According to EV93, a slab cut parallel to the (110) plane of Sr₂Cu (about 8 Å thick, with Pd for the outermost Cu) has a work function of 2.30 eV.
At the AM05 level, ReB2-type WB₂ in P6₃/mmc, No. 194 shows a density of states within about 0.4 eV of the Fermi level of 0.143 states/eV per atom.
At the PBEsol level, Sr substituting for La in MgLa2 in I4/mmm (1 in 18) shows a density of states within about 0.4 eV of the Fermi level of 1.207 states/eV per atom.
At the rVV10 level, neutral Ge on the S site (4-fold site) in GeS in Amm2, No. 38 (24-atom cell) shows a density of states within about 0.4 eV of the Fermi level of 0.226 states/eV per atom.
According to LDA, the (010) surface of LaYNiCu in Amm2 (7.5 Å film) has a density of states within about 0.2 eV of the Fermi level of 0.762 states/eV per atom.
According to HSE06, S on the Se site (site 2 of 2) in Ca₂MgSe₃ in Immm, No. 71 (1 in 15) has a calculated widest gap near the Fermi level of 3.276 eV and a calculated gap between filled and empty levels of 3.276 eV.
At the PET-OMat-S (machine-learned potential) level, Sc2Co7NiAl2 in Cmm2 (close pair) shows an interaction energy of the pair (negative for attraction) of 0.000 eV.
According to r2SCAN, the (10-10) TiSiO₄ surface in P6₃mc, No. 186 (4.8 Å film) has an electron affinity of 5.31 eV.
According to r2SCAN, Mn₆Fe₆Pt₂CoNi in I4mm, No. 107 has a net moment of 2.69 μB per atom.
At the vdW-DF level, Se on the N site (site 3 of 4) in Hf₃Ti₃C₂N₄ in P4mm, No. 99 (1 in 16) (remark: doubtful: it includes the strain energy of another functional's geometry) shows a substitution energy of 3.86 eV.
According to r2SCAN, Pb₄Sn₄Se₂SbTe₅ in Cm, No. 8 (close pair) (remark: doubtful: the cell may not be fully relaxed) has an interaction energy of the pair (negative for attraction) of -0.054 eV.
According to r2SCAN+rVV10, a neutral F vacancy defect (site 2 of 3) in monoclinic Rb₂KYF₆ (40-atom cell, from the pure elements) (remark: doubtful: it includes the strain energy of another functional's geometry) has a defect formation energy of 6.68 eV.